According to DFT (PBE), brookite TiO2 (Pbca, #61) (+1.6% biaxial strain parallel to (010)) has an energy relative to the unstrained cell of 4.332 meV/atom and a mean in-plane stress, positive in tension of 4.087 GPa.
According to PET-OMat-S (machine-learned potential), PdNiGeSi (Pm, #6) has a bulk modulus of 138 GPa.